First-principles data

Compound	Symmetry	System	Method	Substitutional energy [eV]
Ga2Al4As5Sb	R3	substitutional Zn impurity at the Ga site (Zn(Ga)) (next to 4 As), site fraction 1/8	PET-MAD-S 1.6+D3(BJ) (machine-learned potential)	0.4
Hf4RhAu	P4/mmm	substitutional Y impurity at the Hf site (Y(Hf)) (13-fold site), site fraction 1/16	DFT-r2SCAN	0.9